Simulation summary

η2-CuAl(001) (Al/Cu-terminated, axes b < c < a) with a CH3 adlayer (1.23 nm² cell) was studied in rev-vdW-DF2, where its eΦ at an adsorbate coverage of 0.8 per nm² equals 4.24 eV, its adsorbate Bader charge, averaged over the adlayer, at 0.8 adsorbates/nm² equals -0.72 e, its eΦ at an adsorbate coverage of 4.1 per nm² equals 4.72 eV, its adsorbate Bader charge, averaged over the adlayer, at 4.1 adsorbates/nm² equals -0.71 e, its eΦ at an adsorbate coverage of 5.7 per nm² equals 4.88 eV and its adsorbate Bader charge, averaged over the adlayer, at 5.7 adsorbates/nm² equals -0.69 e.
Within r2SCAN+rVV10, initially unpassivated copper (100) surface with fluorine adsorbed to an areal density of 23.7 atoms/nm² (1.01 nm² cell) (remark: a rebuilt layer, which a real surface needn't reach; this method missed its lab check on level shifts) is found to have a work function Φ of 6.37 eV and a work function change upon surface modification of 1.78 eV.